First-principles data

## the reaction SiBr* → Br* + Si* on Mo(111)
harmonic transition-state theory on r2SCAN+rVV10//rev-vdW-DF2 results
remark: the same calculation in rev-vdW-DF2 missed its lab check on barriers; no saddle, as the path falls straight to the products; a reactant or product has no intact minimum
log10 k$_{b}$ (s⁻¹ per site, unit coverages) at 300 °C: 0.4

## the reaction SiClN(CH3)2* → N(CH3)2* + SiCl* on Ni/Si-terminated NiSi(111)
harmonic transition-state theory on optB88-vdW//rev-vdW-DF2 results
remark: the same calculation in rev-vdW-DF2 missed its lab check on barriers; the saddle has no imaginary mode on a rigid slab; the barrier may be too low, as DFT didn't follow the whole path
log10 k$_{b}$ (s⁻¹ per site, unit coverages) at 300 °C: 4.8

## the reaction Ni(acac)* → Ni* + acac* on Al/Ni-terminated NiAl(110) precovered with 12.8 Al per nm², 0.94 nm² cell, acac: acetylacetonate
harmonic transition-state theory on rev-vdW-DF2 results
remark: this method missed its lab check on clean surfaces' barriers; the surface itself rearranges
log10 k$_{b}$ (s⁻¹ per site, unit coverages) at 300 °C: 4.0

## *CH$_{2}$F$_{2}$ → *CHF$_{2}$ + *H over Rh(111)
harmonic transition-state theory on RPBE//rev-vdW-DF2 results
log10 k$_{b}$ (s⁻¹ per site, unit coverages) at 300 °C: 5.8
log10 γ at 300 °C, γ = reaction probability per gas-surface collision: -11.0

## dissociation step Mo(HF)(NH)F$_{5}$(ad) → Mo(NH)F$_{5}$(ad) + HF(ad) on β-Mo$_{2}$N(001) with mixed Mo/N termination
harmonic transition-state theory on r2SCAN+rVV10//rev-vdW-DF2 results
remark: the same calculation in rev-vdW-DF2 missed its lab check on barriers; may include the slab's own magnetism; only an estimate, as no saddle converged
log10 k$_{b}$ (s⁻¹ per site, unit coverages) at 300 °C: 9.6

## Ti(CH$_{3}$)Br$_{3}$* → TiBr$_{3}$* + CH$_{3}$* on Al-terminated Al$_{3}$Ti(110)
harmonic transition-state theory on rev-vdW-DF2 results
remark: this method missed its lab check on barriers; the program warned about an electronic state; a stray imaginary mode, so a lower structure may lie near; no saddle was found on the path
log10 k$_{b}$ (s⁻¹ per site, unit coverages) at 300 °C: 10.7

## the reaction SiClOH* → SiOH* + Cl* on Si-terminated tetragonal WSi2(112)
harmonic transition-state theory on optB88-vdW//rev-vdW-DF2 results
remark: the same calculation in rev-vdW-DF2 missed its lab check on barriers; a lower minimum than the products' lies just after the saddle
log10 k$_{b}$ (s⁻¹ per site, unit coverages) at 300 °C: 8.5

## chlorine transfer from adsorbed SiBr$_{3}$Cl to the Si-terminated TiSi(210) surface (b < c < a setting) to form adsorbed SiBr$_{3}$
harmonic transition-state theory on RPBE//rev-vdW-DF2 results
remark: the path may rise further; only an estimate, as no saddle converged
log10 k$_{b}$ (s⁻¹ per site, unit coverages) at 300 °C: -4.0
log10 γ at 300 °C, γ = reaction probability per gas-surface collision: -9.7

## Ti(NH2)I4* → TiI4* + NH2* on N/Ti-terminated TiN(100)
harmonic transition-state theory on r2SCAN+rVV10//rev-vdW-DF2 results
remark: the same calculation in rev-vdW-DF2 missed its lab check on barriers; an adsorbed state has a lower form, perhaps behind a barrier; a lower minimum than the products' lies just after the saddle
log10 k$_{b}$ (s⁻¹ per site, unit coverages) at 300 °C: 13.1

## the reaction MoF6* → MoF5* + F* on Si-terminated tetragonal MoSi2(112) precovered with 16.9 Si per nm², 1.24 nm² cell
harmonic transition-state theory on rev-vdW-DF2 results
remark: this method missed its lab check on clean surfaces' barriers; the surface itself rearranges; the layer rearranges into a lower form than its reference; an adsorbed state may be short-lived; a ligand has nearly left the adsorbed molecule; the layer has a lower arrangement that the search missed; counts from the reactant's rearranged layer; only an estimate, as no saddle converged; further bonds break past the saddle
log10 k$_{b}$ (s⁻¹ per site, unit coverages) at 300 °C: 6.7

## CHCHCHC* dissociation into CHCHC* and CH* on O-precovered Ru(0001) (11.8 O/nm²), slab area 1.02 × 10⁻¹⁴ cm² per cell
harmonic transition-state theory on RPBE//rev-vdW-DF2 results
remark: the layer rearranges into a higher form than its reference, and a lower one may exist
log10 k$_{b}$ (s⁻¹ per site, unit coverages) at 300 °C: 5.7

## reaction CuCl* + Al* → AlCl* + Cu* on Al-terminated θ-CuAl2(001) precovered with 15.7 Al per nm², slab area 1.46 × 10⁻¹⁴ cm² per cell
harmonic transition-state theory on RPBE//rev-vdW-DF2 results
remark: the surface itself rearranges; an adsorbed state may be short-lived; the barrier may be too low, as DFT didn't follow the whole path; only an estimate, as no saddle converged
log10 k$_{b}$ (s⁻¹ per site, unit coverages) at 300 °C: 5.0

## the reaction SiH2I2* → SiHI2* + H* on Si-terminated NbSi2(10-12)
harmonic transition-state theory on optB88-vdW//rev-vdW-DF2 results
remark: the same calculation in rev-vdW-DF2 missed its lab check on barriers; it probably has a faster way to split; no saddle, as the path falls straight to the products; further bonds break past the saddle
log10 k$_{b}$ (s⁻¹ per site, unit coverages) at 300 °C: 8.9
log10 γ at 300 °C, γ = reaction probability per gas-surface collision: 0.0

## the reaction Si(CH3)3(OC(CF3)(CHC(CF3)(O)))* → hfac* + Si(CH3)3* on Cu(111), hfac: hexafluoroacetylacetonate
harmonic transition-state theory on RPBE//rev-vdW-DF2 results
log10 k$_{b}$ (s⁻¹ per site, unit coverages) at 300 °C: -4.8
log10 γ at 300 °C, γ = reaction probability per gas-surface collision: -35.7

## reaction HiPr-amd* → iPr-amd* + H* on Al/Co-terminated CoAl(110), HiPr-amd: N,N'-diisopropylacetamidine, iPr-amd: N,N'-diisopropylacetamidinate
harmonic transition-state theory on RPBE//rev-vdW-DF2 results
log10 k$_{b}$ (s⁻¹ per site, unit coverages) at 300 °C: 2.7
log10 γ at 300 °C, γ = reaction probability per gas-surface collision: -18.1

## H$_{2}$* + I* → HI* + H* on the silicon-terminated (10$\bar{1}$2) surface of TaSi$_{2}$
harmonic transition-state theory on r2SCAN+rVV10//rev-vdW-DF2 results
remark: the same calculation in rev-vdW-DF2 missed its lab check on barriers
log10 k$_{b}$ (s⁻¹ per site, unit coverages) at 300 °C: 9.5

## elementary step *SiCl$_{3}$N(C(CH$_{3}$)(NCH(CH$_{3}$)$_{2}$))(CH(CH$_{3}$)$_{2}$) → *SiCl$_{3}$ + *iPr-amd on the Si termination of NiSi$_{2}$(111), iPr-amd: N,N'-diisopropylacetamidinate
harmonic transition-state theory on optB88-vdW//rev-vdW-DF2 results
remark: the same calculation in rev-vdW-DF2 missed its lab check on barriers; the saddle is mainly another motion than the bond's breaking
log10 k$_{b}$ (s⁻¹ per site, unit coverages) at 300 °C: -6.6
log10 γ at 300 °C, γ = reaction probability per gas-surface collision: -9.2

## the reaction SiHI3* → SiHI2* + I* on Si-terminated C49-TiSi2(021) (axes a < c < b)
harmonic transition-state theory on optB88-vdW//rev-vdW-DF2 results
remark: the same calculation in rev-vdW-DF2 missed its lab check on barriers; the surface itself rearranges; the saddle is mainly another motion than the bond's breaking
log10 k$_{b}$ (s⁻¹ per site, unit coverages) at 300 °C: -2.0

## the reaction AlH(CH3)* → Al(CH3)* + H* on Al/Rh-terminated RhAl(110)
harmonic transition-state theory on r2SCAN+rVV10//rev-vdW-DF2 results
remark: the same calculation in rev-vdW-DF2 missed its lab check on barriers
log10 k$_{b}$ (s⁻¹ per site, unit coverages) at 300 °C: 12.4

## conversion of hexafluoroacetylacetonate and CH$_{3}$OH to hexafluoroacetylacetone (enol) and CH$_{3}$O on iridium (111) (all species adsorbed), Hhfac: hexafluoroacetylacetone (enol), hfac: hexafluoroacetylacetonate
harmonic transition-state theory on r2SCAN+rVV10//rev-vdW-DF2 results
remark: the same calculation in rev-vdW-DF2 missed its lab check on barriers
log10 k$_{b}$ (s⁻¹ per site, unit coverages) at 300 °C: 13.1

## elementary step SiH$_{2}$F$_{2}$* → SiHF$_{2}$* + H* on the Si-terminated (011) surface of PtSi (axes b < a < c)
harmonic transition-state theory on RPBE//rev-vdW-DF2 results
log10 k$_{b}$ (s⁻¹ per site, unit coverages) at 300 °C: -0.3
log10 γ at 300 °C, γ = reaction probability per gas-surface collision: -7.1

## elementary step IrH(PF$_{3}$)$_{4}$* → Ir(PF$_{3}$)$_{4}$* + H* on the Si-terminated (011) surface of IrSi (axes b < a < c)
harmonic transition-state theory on RPBE//rev-vdW-DF2 results
remark: the barrier may be too low, as DFT didn't follow the whole path
log10 k$_{b}$ (s⁻¹ per site, unit coverages) at 300 °C: 10.4
log10 γ at 300 °C, γ = reaction probability per gas-surface collision: -17.2

## *SiHF$_{3}$ → *SiF$_{3}$ + *H over W(110)
harmonic transition-state theory on RPBE//rev-vdW-DF2 results
remark: it probably has a faster way to split; no saddle was found on the path
log10 k$_{b}$ (s⁻¹ per site, unit coverages) at 300 °C: 2.7
log10 γ at 300 °C, γ = reaction probability per gas-surface collision: -3.7

## reaction Ti(C2H4)CpCl2* → TiCpCl2* + C2H4* on Al-terminated γ-TiAl(110)
harmonic transition-state theory on RPBE//rev-vdW-DF2 results
remark: may include the slab's own magnetism
log10 k$_{b}$ (s⁻¹ per site, unit coverages) at 300 °C: 7.4

## surface reaction SiFI2* → SiI2* + F* on the Ni-terminated δ-Ni2Si(100) surface (axes b < a < c)
harmonic transition-state theory on optB88-vdW//rev-vdW-DF2 results
remark: the same calculation in rev-vdW-DF2 missed its lab check on barriers; a bond is so stretched that an adsorbate may be little more than its pieces
log10 k$_{b}$ (s⁻¹ per site, unit coverages) at 300 °C: 3.8

## HCl* + O* → OH* + Cl* on the mixed cobalt–silicon-terminated (110) surface of CoSi$_{2}$
harmonic transition-state theory on RPBE//rev-vdW-DF2 results
log10 k$_{b}$ (s⁻¹ per site, unit coverages) at 300 °C: 10.5

## the reaction Ta(NH)Cl5* → Ta(NH)Cl4* + Cl* on N-terminated ε-TaN(10-11)
harmonic transition-state theory on RPBE//rev-vdW-DF2 results
remark: a bond is so stretched that an adsorbate may be little more than its pieces
log10 k$_{b}$ (s⁻¹ per site, unit coverages) at 300 °C: -9.4

## the reaction cyclo[CH2CH2CH2CHCH]* → cyclo[CH2CH2CHCHCH]* + H* on Al-terminated Al3Ta(110)
harmonic transition-state theory on rev-vdW-DF2 results
remark: this method missed its lab check on barriers; a lower minimum than the products' lies just after the saddle
log10 k$_{b}$ (s⁻¹ per site, unit coverages) at 300 °C: 5.3

## dissociation of adsorbed SiH$_{3}$SiH$_{2}$ to adsorbed SiH$_{3}$ and SiH$_{2}$ on Sc/Si-terminated ScSi(010) (c < a < b setting)
harmonic transition-state theory on rev-vdW-DF2 results
remark: this method missed its lab check on barriers; the program warned about an electronic state
log10 k$_{b}$ (s⁻¹ per site, unit coverages) at 300 °C: 5.7